Calculated properties

DFT-r2SCAN run on BaCe2ZnS5 (I4/mcm), (112) surface, ending in half a plane of Zn2S2 over S, from the bulk band edges finished: VBM depth below vacuum = 4.53 eV
DFT-HSE06 run on ordered Hg0.75Zn0.25S (P-43m, #215), (110) surface, outermost layer half a layer of Hg, subsurface S, from the bulk band edges finished: VBM depth below vacuum = 7.13 eV
r²SCAN+U run on Sr2MnTiO6 (Fm-3m, #225), (110) surface, outermost layer half a layer of O, subsurface Sr2MnTiO2, from the bulk band edges finished: VBM depth below vacuum = 6.50 eV
DFT-r2SCAN run on LuRu3O9 (P2_1/m, #11), (010) surface, outermost layer 0.5 O (out of LuO3), subsurface 2 O, from the bulk band edges finished: VBM depth below vacuum = 6.18 eV
DFT-r2SCAN run on half-Heusler TbNiSb (F-43m, #216), (100) surface, outermost layer TbSb, subsurface Ni, from the bulk band edges (remark: 4f levels left out) finished: VBM depth below vacuum = 3.48 eV
DFT-HSE06 run on MgMnGe2O6 (C2/c, #15), (001) surface, outermost layer 2 O, subsurface O, from the bulk band edges finished: VBM depth below vacuum = 6.64 eV
DFT-r2SCAN run on InNbO4 (C2/m), (110) surface, ending in O over O and In, from the bulk band edges finished: VBM depth below vacuum = 7.34 eV
DFT-r2SCAN run on Ca3MoO6 (R-3, #148), (21-34) surface, outermost layer Ca, subsurface CaO3, from the bulk band edges finished: VBM depth below vacuum = 5.58 eV
DFT-r2SCAN run on gallium orthotantalate (GaTaO4) (C2/m, #12), (100) surface, outermost layer O, subsurface Ga, O and O, from the bulk band edges finished: VBM depth below vacuum = 7.47 eV
DFT-HSE06 run on CuCrHfS4 (Imma, #74), (001) surface, outermost layer Cu, subsurface Cr2S4, from the bulk band edges finished: VBM depth below vacuum = 5.93 eV
r²SCAN+U run on Cr(BF4)2 (C2/c, #15), (110) surface, outermost layer F, subsurface 3 F, from the bulk band edges finished: VBM depth below vacuum = 7.50 eV
DFT-HSE06 run on RbYTe2 (P6_3/mmc, #194), (10-11) surface, outermost layer half a layer of Y, subsurface Rb, from the bulk band edges finished: VBM depth below vacuum = 4.00 eV